formula & functional & remark & hole Schottky barrier [eV] \\
\hline
crystalline W3HfC4/a-Al2O3 interface, with 4.5 O/nm² at the interface & r2SCAN with HSE06 band edges & a learned potential made the glass; doubtful & 4.022 \\
IrNb/a-HfO2 interface & r2SCAN with HSE06 band edges & a learned potential made the glass; doubtful & 3.886 \\